| formula | symmetry | system | method | remark | result | lab value |
|---|---|---|---|---|---|---|
| GeO2 | Pnma, no. 62 | - | MS-B86bl | - | computed VBM–CBM gap 2.8 eV | GeO2 (rutile, P42/mnm): optical gap 5.35 eV (direct-allowed transition) |
| InGaBP3 | P3m1 | -1% uniaxial strain along [0001] | PET-OMat-S+D3(BJ) (machine-learned potential) | - | average volume per atom 19 A^3/atom | - |
| ordered In0.5Ga0.5Sb | P-4m2, no. 115 | - | r2SCAN meta-GGA | - | average volume per atom 32 A^3/atom | - |
| Hf2H4SeS3 | Cm | - | DFT-LDA | doubtful: it includes the strain energy of another functional's geometry | formation enthalpy -1.0 eV per atom | - |
| Pt2Te2SeS | Pm | - | PET-OMat-S (machine-learned potential) | - | lowest q = 0 optical phonon frequency ν_opt (minus sign if imaginary) 83.05 cm^-1 | - |
| Lu2BiAsO8 | C2, no. 5 | with the lattice vectors of Lu2BiSbO8 | r2SCAN meta-GGA | - | lowest q = 0 optical phonon frequency ν_opt (minus sign if imaginary) 91.51 cm^-1; average high-frequency dielectric constant 4.625; n_∞ (orientational average) 2.151 | - |
| ordered Mg0.4Zn0.6O | R3m, no. 160 | - | LDA+U | - | average electron effective mass 0.26 m0 | - |
| BeCd3Te4 | P-43m, no. 215 | - | MACE-MPA-0+D3(BJ) (machine-learned potential) | - | formation enthalpy -0.3 eV per atom | - |
| AgCuSc2S4 | I-42m, no. 121 | - | r2SCAN meta-GGA | - | average volume per atom 22 A^3/atom | - |
| W2RhAl | I4/mmm, no. 139 | - | HSE06 hybrid DFT | - | density of states within about 0.2 eV of the Fermi energy 0.540 states/eV per atom; mean carrier speed at the Fermi energy 6.751 10⁵ m/s | - |
| ordered NaBr0.5Cl0.5 | Cmmm, no. 65 | - | GGA-PBEsol | - | lowest q = 0 optical phonon frequency ν_opt (minus sign if imaginary) 17.54 cm^-1; average high-frequency dielectric constant 2.181; n_∞ (orientational average) 1.477 | - |
| Ti6C | Cmmm | - | r2SCAN meta-GGA | - | mass per unit volume 4.557 g cm⁻³; mean distance to the closest neighbouring atom 2.196 Å; a-axis lattice constant 4.447 Å; b lattice parameter 8.360 Å; c 5.865 Å; ⟨d_NN⟩ (C site, 6-fold coordination) 2.103 Å | - |
| ZrSe2I2 | C2/m | +2% biaxial strain in the (001) plane | rVV10 | without LO-TO splitting | highest Γ-point phonon frequency 291 cm^-1 | - |
| Nb2CN | P3m1 | - | GGA-PBEsol | - | average volume per atom 13 A^3/atom | - |
| cubic CaHfF6 | - | - | r2SCAN meta-GGA | - | static dielectric constant κ 5 | - |
| CaRu2GeP | I4mm, no. 107 | - | MS-PBEl | - | density of states within about 0.2 eV of the Fermi energy 0.501 states/eV per atom | - |
| LaRhBN | P4/nmm, no. 129 | - | r2SCAN meta-GGA | - | phonon-limited electrical resistivity ρ_c at 300 K 19.13 μΩ·cm; mean free path l_e of conduction electrons at 300 K 13.50 nm | - |
| IrCuAl2 | P63mc, no. 186 | - | GGA-PBEsol | - | lowest q = 0 optical phonon frequency ν_opt (minus sign if imaginary) 59.49 cm^-1; phonon-induced electrical resistivity parallel to the basal plane at 300 K 12.10 μΩ·cm; phonon-limited electrical resistivity ρ_c at 300 K 18.92 μΩ·cm; electron-phonon interaction constant lambda 0.406; mean free path l_e of conduction electrons at 300 K 8.523 nm | - |
| TiSnTaS6 | P3m1, no. 156 | - | r2SCAN+D3(BJ) | - | formation enthalpy -1.1 eV per atom | - |
| Mg2ScSn | P4/mmm | - | HISS | - | θ_D from elastic constants 407.4 K | - |
| Ba3B2Sn3O12 | P-62m, no. 189 | - | r2SCAN meta-GGA | - | formation enthalpy -2.5 eV per atom | - |
| BaSrHf2O6 | R3, no. 146 | - | MS0 | - | average electron effective mass 0.47 m0 | - |
| PbMg2H6 | P4/mmm | - | HSE06 hybrid DFT | - | mass per unit volume 3.790 g cm⁻³; mean distance to the closest neighbouring atom 1.994 Å; a-axis lattice constant 3.807 Å; c 7.915 Å; ⟨d_NN⟩ (Pb site, 12-fold coordination) 2.601 Å | - |
| Ca2VO3 | C2/m | - | HSE06 hybrid DFT | doubtful | hole effective mass m_h* harmonically averaged over directions 3.259 m0 | - |
| Si5C | P-6m2, no. 187 | ε_[1-100] = -2%, uniaxial | HSEsol | - | computed VBM–CBM gap 0.0 eV | - |
| BaCu2SnS2Se2 | C2, no. 5 | - | GGA-PBEsol | - | average electron effective mass 0.24 m0 | - |
| Li4HgN2 | R-3m, no. 166 | - | DFT-LDA | - | average electron effective mass 0.50 m0 | - |
| InAl2PAs2 | I-4m2, no. 119 | - | r2SCAN meta-GGA | - | hole effective mass m_h* harmonically averaged over directions 0.248 m0 | - |
| Pd2GeSi | Pmc21 | - | GGA-PBEsol | - | bulk modulus B_0 157 GPa | - |
| PbLaZnNbO6 | R3, no. 146 | - | HSE06 hybrid DFT | - | bulk modulus B_0 106 GPa | - |
| Ga5N2As2Sb | R3m | -1% biaxial strain in the (0001) plane | r2SCAN meta-GGA | - | a-axis lattice constant 3.715 Å; c 47.02 Å; mass per unit volume 5.745 g cm⁻³; mean distance to the closest neighbouring atom 2.172 Å; min. As–1NN distance 2.344 Å; longest As–X distance (X = first-shell neighbor) 2.471 Å | - |
| Sc3Cu2Al | P4/mmm | - | vdW-DF-cx | - | density of states within about 0.2 eV of the Fermi energy 0.660 states/eV per atom | - |